Simulation summary

Crystal & System & Theory & Remark & Initial-state O 1s binding-energy shift (relative to its element's mean in the defect-free film) [eV] & Initial-state O 1s binding-energy shift (relative to the same atom without the defect) [eV] \\
\hline
low-density a-InGaZnO$_{4}$ model with ρ = 4.75 g·cm⁻³ & O atom (bonded to 2 In and 1 Ga; 2.95 Å from the defect) at interstitial H (charge -1; as a hydroxyl; nearest metals Ga at 2.4 Å, Zn at 2.7 Å, In at 2.7 Å, In at 2.9 Å and Ga at 2.9 Å) & r²SCAN & not checked against measurements; a learned potential made the glass; it may ionize in a larger cell; metals trap two of the electrons, and in HSE06 such forms are almost never as stable as charge +1; without the cell's charged background, about 0.2 eV higher per unit of positive charge; with the core hole its sign may differ & -0.27 & -0.36 \\